intermetallic TiVZn₄ (P4/mmm, #123), (110)-oriented surface, 7.7 Å thick film by GGA-PBEsol -> vacuum work function 4.20 eV
Pt₄SSe₄Te₃ (P1, #1), antimony dopant on a platinum site (next to 1 S, 1 Se and 4 Te), 1-in-8 replacement by rVV10 -> average DOS within approximately ±0.4 eV of the Fermi level 0.327 states/eV per atom